We ran r²SCAN on an O atom (bonded to 3 In; 3.07 Å from the defect) at an O vacancy (charge +2; the missing O was bonded to 2 In and 2 Zn; nearest metals In at 2.0 Å, Zn at 2.5 Å, In at 2.6 Å, Zn at 3.1 Å and Zn at 3.3 Å) in amorphous InGaZnO4 with a low mass density of 5.53 g cm⁻³ (remark: not checked against measurements; a learned potential made the glass; includes a lasting rearrangement of the glass; without the cell's charged background, about 0.2 eV higher per unit of positive charge; with the core hole its sign may differ) and found that its O 1s binding energy shift in the initial-state approximation, relative to the O mean in the pristine film is -0.20 eV and its initial-state O 1s core-level shift (CLS) from the same atom's binding energy in the pristine structure is 0.41 eV.